DFT results

A Cl-for-Se substitution in Y$_{4}$AsSe$_{3}$ (space group Pm$\bar{3}$m) (1/12 substitution) was studied in N12 (remark: doubtful: it includes the strain energy of another functional's geometry), where its substitution energy E$_{sub}$ equals 1.16 eV.
A Sb-for-Te substitution (site 1 of 4) in ordered InTe$_{0.5}$Se$_{0.375}$S$_{0.125}$ (space group P3m1) (1/12 substitution) was studied in rVV10, where its substitution energy E$_{sub}$ equals 1.19 eV.
A Hg-for-Al substitution in AlAg$_{6}$Mg (space group P4/mmm) (1/4 substitution) was studied in PET-OMat-S (machine-learned potential), where its substitution energy E$_{sub}$ equals 0.39 eV.
Within r2SCAN+D3(BJ)-ATM, an Al-for-Ge substitution (site 1 of 2) in ordered Zr$_{0.5}$Ti$_{0.5}$GeO$_{4}$ (space group P2) (1/4 substitution) is found to have a substitution energy E$_{sub}$ of -1.59 eV.
Within r2SCAN, a Ni-for-Al substitution (site 2 of 3) in Al$_{6}$Ga$_{2}$Sr (space group P4/mmm) (1/24 substitution) (remark: doubtful) is found to have a substitution energy E$_{sub}$ of -0.64 eV.
An Al-for-Zn substitution (next to 4 Te) in Zn$_{3}$STe$_{2}$ (space group C222) (1/12 substitution) was studied in r2SCAN+D3(BJ) (remark: doubtful: it includes the strain energy of another functional's geometry), where its substitution energy E$_{sub}$ equals 1.06 eV.
A Zn-for-Hg substitution in ordered Mg$_{0.75}$Hg$_{0.25}$Se (space group Pmn2$_{1}$) (1/4 substitution) was studied in r2SCAN, where its substitution energy E$_{sub}$ equals -1.12 eV.
Y substituting for Ba (site 2 of 2) in 6H-BaFeO3 (space group P63/mmc) (1 in 6) was studied in PBEsol, where its substitution energy E$_{sub}$ equals -1.23 eV.
Within PBEsol, a Fe-for-Zn substitution (site 2 of 2) in HZn$_{2}$BO$_{4}$ (space group P2$_{1}$) (1/8 substitution) is found to have a substitution energy E$_{sub}$ of 1.72 eV.
A Sb-for-Ti substitution in TiHf$_{2}$SiO$_{8}$ (space group I$\bar{4}$m2) (1/4 substitution) was studied in AM05 (remark: doubtful: it includes the strain energy of another functional's geometry), where its substitution energy E$_{sub}$ equals 8.30 eV.
Within r2SCAN, a Mo-for-Nb substitution in GaNbF$_{6}$ (space group P312) (1/6 substitution) (remark: doubtful: it includes the strain energy of another functional's geometry) is found to have a substitution energy E$_{sub}$ of 4.30 eV.
A P-for-O substitution (site 2 of 3) in InKGe$_{2}$O$_{6}$ (space group C2/c) (1/24 substitution) was studied in HSE06 (remark: doubtful: it includes the strain energy of another functional's geometry), where its substitution energy E$_{sub}$ equals 5.52 eV.
A Fe-for-Pd substitution (site 2 of 2) in Pd$_{3}$PtTe$_{8}$ (space group P$\bar{3}$m1) (1/9 substitution) was studied in r2SCAN, where its substitution energy E$_{sub}$ equals 1.28 eV.
An Al-for-Sn substitution in SnZr$_{5}$Ge$_{2}$ (space group Fmmm) (1/4 substitution) was studied in PBEsol, where its substitution energy E$_{sub}$ equals 0.99 eV.
Within PBEsol, an Y-for-Ca substitution in SnCa$_{2}$O$_{4}$ (space group Pbam) (1/8 substitution) is found to have a substitution energy E$_{sub}$ of -0.19 eV.
Within r2SCAN+D3(BJ)-ATM, Mg substituting for Cd (next to 1 Se and 3 Te) in Cd2SeTe (space group P3m1) (1 in 16) (remark: doubtful: it includes the strain energy of another functional's geometry) is found to have a substitution energy E$_{sub}$ of -1.14 eV.